Computed values

According to HSE06, Al on Si's site next to B on Si's site in Si2N2O (Cmc21) (charge +1, spin 3/2, about C1 symmetry, nucleus: N with 1 B at 1.59 Å, 1 Si at 1.78 Å and 1 Al at 1.89 Å, with the most spin) has an isotropic hyperfine parameter A_iso of ¹⁴N of 9.56 MHz, a ¹⁴N anisotropic hyperfine constant b (A∥ = a + 2b) of 13.0 MHz, a ¹⁴N nuclear quadrupole coupling constant of 4.61 MHz, a η of 0.47, a N↑ − N↓ in the atom's Voronoi cell of 0.831 electrons and a s-orbital spin population in the atom's PAW sphere of 0.021 electrons.
According to HSE06, near-interfacial V_O in Si₀.₅Ge₀.₅(001)/SiO₂/HfO₂ (Si₀.₅Ge₀.₅ pseudomorphic to Si) (0.7 Å into the amorphous SiO2 from interface 1, the upper (001) face of Si0.5Ge0.5 against SiO2, total charge 0, reaction: Si-Si + H2O → Si-OH + H-Si) (remark: one path at one site in one model; not checked against measurements) has a forward barrier height of 0.82 eV, a barrier height for the reverse reaction of 2.10 eV and a total-energy change from initial to final state of -1.28 eV.